Computed values

| crystal | case | method | remark | result |
|---|---|---|---|---|
| amorphous SiO<sub>2</sub> with 4.1 OH/nm² | reaction O-H* + O-MoCl4* → (O)2MoCl3* + HCl (later ligand exchange; following O-H* + MoCl5 → O-MoCl4* + HCl; the grafted Mo is bonded to one O and one OH of the surface), periodic surface cell, 1.45 nm² | r2SCAN+rVV10 | one patch of a glass that a learned potential made | d(H–Cl) at the TS (bond formed) 1.45 Å; transition-state interatomic distance of the O–H bond broken in the reaction 1.36 Å; transition-state interatomic distance of the Mo–Cl bond broken in the reaction 2.66 Å; lower bound on the TS imaginary frequency 90 cm-1 |
| Si0.5Ge0.5(100), with OH on each dimer's Si and H on its Ge, on alternate sides of the row | reaction O-H* + HfCl4 → O-HfCl3* + HCl (first ligand exchange), periodic surface cell, 1.22 nm² | r2SCAN+rVV10 | one random arrangement of the alloy | d(H–Cl) at the TS (bond formed) 1.43 Å; d(Hf–O) at the TS (bond formed) 1.99 Å; transition-state interatomic distance of the O–H bond broken in the reaction 1.40 Å; transition-state interatomic distance of the Hf–Cl bond broken in the reaction 2.70 Å; lower bound on the TS imaginary frequency 454 cm-1 |
| amorphous InGaZnO<sub>4</sub> with a surface OH density of 6.9 nm⁻² | reaction O-H* + SiHCl3 → O-SiHCl2* + HCl (first ligand exchange), slab area 1.16 nm² per cell | r2SCAN+rVV10 | one patch of a glass that a learned potential made | TS bond length of the new H-Cl bond 1.94 Å; TS bond length of the new Si-O bond 1.69 Å; saddle-point distance R(O···H) of the bond broken in the reaction 1.02 Å; saddle-point distance R(Si···Cl) of the bond broken in the reaction 2.68 Å |
| hydroxylated α-Al<sub>2</sub>O<sub>3</sub>(0001) surface (15.3 bridging OH nm⁻²) | reaction O-H* + O-ZrCl3* → (O)2ZrCl2* + HCl (later ligand exchange; following O-H* + ZrCl4 → O-ZrCl3* + HCl; the grafted Zr is bonded to one O and two OH of the surface), periodic surface cell, 1.37 nm² | r2SCAN+rVV10 | other bonds change too | d(H–Cl) at the TS (bond formed) 1.35 Å; d(Zr–O) at the TS (bond formed) 2.02 Å; transition-state interatomic distance of the O–H bond broken in the reaction 1.73 Å; transition-state interatomic distance of the Zr–Cl bond broken in the reaction 2.97 Å; lower bound on the TS imaginary frequency 416 cm-1 |
| hydroxylated m-ZrO<sub>2</sub>(-111), bridging OH coverage 4.5 nm⁻² | reaction O-H* + MoO2Cl2 → O-MoO2Cl* + HCl, simulation cell cross-section 1.33 nm² | r2SCAN+rVV10 | the saddle covers only part of the step | d<sub>TS</sub>(H–Cl) of the bond formed in the reaction 2.21 Å; d<sub>TS</sub>(Mo–O) of the bond formed in the reaction 2.03 Å; O–H separation at the saddle point for the bond that breaks 0.98 Å; Mo–Cl separation at the saddle point for the bond that breaks 3.49 Å; lower limit of the transition-state imaginary frequency 82 cm-1; ZPE correction to the transition-state energy, relative to the separated reactants 0.03 eV |